DFT results

Compound & Symmetry & System & Theory & Remark & Energy relative to the ferromagnetic start [meV per V atom] \\
\hline
WV2O6 & C2, no. 5 & spins alternating (110) planes & HSE06 & doubtful: it includes the strain energy of another functional's geometry & 106.7 \\
WV2S2Se4 & P3m1, no. 156 & spins alternating (11-20) planes & r²SCAN+D3(BJ) & doubtful: it includes the strain energy of another functional's geometry & 108.0 \\
VNbTaO6 & P42nm, no. 102 & no spin & AM05 & doubtful: it includes the strain energy of another functional's geometry & 151.3 \\
CdVF6 & Fm-3m, no. 225 & no spin & LDA+U & doubtful: it includes the strain energy of another functional's geometry & 509.1 \\